## hexagonal GeS (space group #186)
PW91 results
remark: doubtful: it includes the strain energy of another functional's geometry
energy relative to the rock-salt phase: 123.3 meV atom⁻¹

## hexagonal GeTe (space group #194)
DFT-PBE results
energy relative to the rock-salt phase: 51.94 meV atom⁻¹